DFT results

Calculations on LiBe₂AlTe₄ (#121) with DFT-HSE06 yield a calculated least direct gap of 2.84 eV, a calculated band gap with spin-orbit coupling of 2.51 eV and a calculated least direct gap with spin-orbit coupling of 2.54 eV.